Calculations on S-site Sb (site 3 of 3) in Hg5 S3 Se3 Zn1 in P3m1, No. 156 (1 in 9) with DFT-PBEsol yield a ΔE_sub of 1.78 eV.